First-principles data

1. oxygen interstitial (O_i) in a-In-Ga-Zn-O with In:Ga:Zn = 3:1:1, at a site where it rests at charge 0 as a peroxide ion, with O bonded to Ga at 1.95 Å, Zn at 2.14 Å, In at 2.30 Å, and O bonded to Zn at 2.09 Å, In at 2.26 Å, In at 2.43 Å, Fermi level at the conduction band minimum, against ½O2: HSE06 hybrid DFT (remark: a learned potential made the glass; not checked against measurements, and a related check on crystals missed; one site in one model; includes a lasting rearrangement of the glass) formation energy at charge -2 -0.57 eV
2. self-trapped holes (a peroxide at charge +2) in amorphous In-Ga oxide (In:Ga = 2:1), on atoms within a few Å of an O site at the top of the valence band, originally bonded to Ga at 1.82 Å, In at 2.11 Å, In at 2.25 Å, Fermi level at the conduction band minimum, against the perfect film: HSE06 hybrid DFT (remark: a learned potential made the glass; not checked against measurements, and a related check on crystals missed; a single hole may be bound too weakly; one site in one model) formation energy at charge +1 1.73 eV
3. CH3NCH adsorbed on Si-terminated HfSi(210) (axes b < c < a): r2SCAN+rVV10//rev-vdW-DF2 (remark: the same calculation in rev-vdW-DF2 missed its lab check) E_form (ref. CH₄(g), NH₃(g), H₂(g)) 2.07 eV
4. Rh(CH2CHCCH2)Cp adsorbed on Rh(111): r2SCAN+rVV10//rev-vdW-DF2 (remark: the same calculation in rev-vdW-DF2 missed its lab check; the slab's lower magnetic state isn't used) formation energy referenced to solid Rh and gas-phase CH₄ and H₂ 8.83 eV